compound  space group  functional  average distance from the Ca site to its 6 nearest neighbors [Å]
BeCaS$_{4}$  P2$_{1}$/c  DFT (PBE)  2.782
Mg2CaCl6  C2/m  PBE+D3(BJ)  2.709